DFT results

| Crystal | System | Theory | Remark | Infrared intensity (per cell, field normal to the surface) [km/mol] |
|---|---|---|---|---|
| α-cristobalite SiO2(101) with 4.9 single silanols per nm² | band of the Zr-O stretch of O bonded to Hf and Zr (mixed with the Hf-O stretch of O bonded to Hf and Zr; one mode per cell) at the reacting site after the step Hf-O-H* + ZrCl4 → Hf-O-ZrCl3* + HCl (earlier: HfCl4 binds at O-H and loses Cl as HCl, then H2O replaces the grafted group's Cl with OH, releasing HCl (three times)), 1.6 nm² cell | rev-vdW-DF2 | not checked against measurements; the product may have lower forms; less sure, as it couples to atoms that were held | 21 |